First-principles data

PBEsol ΔSCF on r²SCAN geometries run on monoclinic HfO2, complex of hafnium-site lutetium and oxygen-site sulfur, charge +1, on the O site with 3 Hf at 2.04 to 2.14 Å, atom: Lu with 6 O at 2.09 to 2.28 Å and 1 S at 2.69 Å, part of the defect (remark: such values missed their lab check, which had only other elements) finished: core-level Lu 4d binding-energy shift (relative to Lu on Hf's site at charge -1) = 0.81 eV